Calculated properties

the reaction SiH(CH3)3* → Si(CH3)3* + H* on Pt(111) / optB88-vdW//rev-vdW-DF2 (remark: not checked against measurements) / reaction energy with each species adsorbed separately -1.44 eV
amorphous InGaZnO₄ with 6.9 OH groups/nm², C atom (in C8H19N2Ta; bonded to N and 3 C) of the adsorbed product of the step O-H* + O-Ta(NtBu)(NEt2)2* → (O)2Ta(NtBu)(NEt2)* + HNEt2 (earlier: Ta(NtBu)(NEt2)3 binds at O-H and loses NEt2 as HNEt2), adsorption density 0.86 nm⁻² / r²SCAN on r²SCAN+rVV10 geometries (remark: one small patch, and a learned potential made the glass; the surface is metastable, as it has a lower form; the product may have lower forms) / Bader atomic charge q(C) in the electronic ground state 0.48 e / net Bader charge of the core-ionized carbon atom, core-hole charge included -0.64 e / Bader electrons gained by the adsorbate upon core-hole creation (overestimates the charge transfer) 0.16
monoclinic gallium sesquioxide, pair made of Li incorporated on the Ga sublattice and Zr incorporated on the Ga sublattice, q = -1, 6-fold coordinated Ga site, host Ga–O bond lengths 1.94–2.07 Å / r2SCAN (remark: such values missed their lab check) / ΔE_B(O 1s) w.r.t. perfect bulk (initial-state approx., 1 atom, 1.4 Å from defect center) -0.65 eV / ΔE_B(O 1s) w.r.t. perfect bulk (initial-state approx., 1 atom, 1.6 Å from defect center) -0.78 eV / ΔE_B(O 1s) w.r.t. perfect bulk (initial-state approx., 1 atom, 2.4 Å from defect center) -1.22 eV / ΔE_B(O 1s) w.r.t. perfect bulk (initial-state approx., 1 atom, 2.5 Å from defect center) -1.05 eV / ΔE_B(O 1s) w.r.t. perfect bulk (initial-state approx., 1 atom, 2.6 Å from defect center) -0.09 eV / ΔE_B(O 1s) w.r.t. perfect bulk (initial-state approx., 1 atom, 2.7 Å from defect center) -0.37 eV
In-Ga-Zn oxide (amorphous, 1:3:6 metal atomic ratio), O atom (bonded to 2 Ga; to 2 Ga and 1 Zn without the defect; 2.51 Å from the defect) at an O vacancy (charge +2; the missing O was bonded to 2 Ga and 1 Zn; nearest metals Ga at 1.8 Å, Zn at 1.9 Å, Ga at 2.7 Å, In at 3.1 Å and Zn at 3.1 Å) / HSE06 on r²SCAN geometries (remark: such values missed their lab check; a learned potential made the glass) / ¹⁷O QCC (C_Q) 5.82 MHz